BaHg (Pm-3m) was studied in PBEsol, where its elastic modulus C<sub>44</sub> equals 19.24 GPa, its ν<sub>VRH</sub> equals 0.258, its polycrystalline longitudinal sound velocity equals 2.510 km s⁻¹, its polycrystalline transverse sound velocity equals 1.433 km s⁻¹ and its Debye temperature (elastic) equals 146.3 K.